the aqueous conversion of [Zn(C3H2O4)(H2O)4] (octahedral, singlet, ligand bound by 2 carboxyl O) to [Zn(C3H2O4)(H2O)3] (trigonal bipyramidal, singlet, ligand bound by 2 carboxyl O), balanced by liquid water; ligand, in any protonation state: malonate | LC-ωPBE-D3(BJ)/SMD//B3LYP-D4 with no outer waters (remark: not checked against measurements) | standard Gibbs free energy change at 25 °C: -3.2 kJ mol⁻¹
aqueous conversion of [Cu(SO4)(OH)(H2O)3]⁻ (square pyramidal, doublet, ligand bound by 1 sulfuryl O) to [Cu(SO4)(OH)(H2O)2]⁻ (square pyramidal, doublet, ligand bound by 2 sulfuryl O), balanced by liquid water; ligand, in any protonation state: sulfate | LC-ωPBE-D3(BJ)/SMD//B3LYP-D4 with no outer waters (remark: not checked against measurements) | standard Gibbs free energy change at 25 °C: -4.0 kJ mol⁻¹
the aqueous conversion of [CrCl2(H2O)3] (square pyramidal, quintet) to [CrCl2(H2O)2] (square planar, quintet), balanced by liquid water | r2SCAN-D4/SMD//B3LYP-D4 with no outer waters (remark: not checked against measurements) | standard Gibbs free energy change at 25 °C: 2.5 kJ mol⁻¹
aqueous conversion of [Co(C2H7NO)(H2O)4]³⁺ (octahedral, singlet, ligand bound by 1 alcohol OH and 1 amine N, protonated at coordinated alcohol O) to [Co(C2H7NO)(H2O)5]³⁺ (octahedral, quintet, ligand bound by 1 alcohol O, protonated at amine N), balanced by liquid water; ligand, in any protonation state: ethanolamine | LC-ωPBE-D3(BJ)/SMD//B3LYP-D4 with no outer waters (remark: not checked against measurements) | standard Gibbs free energy change at 25 °C: 20.6 kJ mol⁻¹